First-principles data

Calculations on LaPd6Au (#123) with DFT-r2SCAN yield a permittivity at 633 nm (ε1) of 1.9 and a permittivity at 633 nm (ε2) of 16.

With DFT-r2SCAN, we obtain for Sr10Si10O (#71) a permittivity at 633 nm (ε1) of 8.1 and a permittivity at 633 nm (ε2) of 12.

With DFT-r2SCAN, we obtain for Sc6Sb5Se (#12) a permittivity at 633 nm (ε1) of 9.0 and a permittivity at 633 nm (ε2) of 14.

With DFT-r2SCAN, we obtain for Sr2Pd4Ge3Sb (#115) a permittivity at 633 nm (ε1) of -9.1 and a permittivity at 633 nm (ε2) of 11.

With r²SCAN+rVV10, we obtain for AgTe2Se (I4mm) a permittivity at 633 nm (ε1) of -6.2 and a permittivity at 633 nm (ε2) of 24.

With DFT-r2SCAN, we obtain for ScMg5Ag6 (#71) a permittivity at 633 nm (ε1) of -16 and a permittivity at 633 nm (ε2) of 13.

With DFT-r2SCAN, we obtain for Sc6Ni2Si (#71) a permittivity at 633 nm (ε1) of -0.69 and a permittivity at 633 nm (ε2) of 17.

With DFT-r2SCAN, we obtain for Ta4VRu5 (#123) a permittivity at 633 nm (ε1) of 8.7 and a permittivity at 633 nm (ε2) of 26.